{"formula": "Al2NP", "sg": "#160", "case": "neutral Al vacancy (VAl) (3-fold site), 28 atoms per supercell, pure elements as reference", "xc": "SevenNet-0+D3(BJ) (machine-learned potential)", "E_form [eV]": 3.2}
{"formula": "GeTiO4", "sg": "Cmmm", "case": "neutral Ti vacancy, 24-atom cell, from the pure elements", "xc": "MACE-MPA-0 (machine-learned potential)", "E_form [eV]": 14.1}